Computed values

Formula  Symmetry  Method  Calculated maximum bandgap in the neighbourhood of the Fermi energy [eV]  Calculated E_LUMO − E_HOMO [eV]
Ti2Sn2SSe7  P3m1  HSEsol  0.526  0.526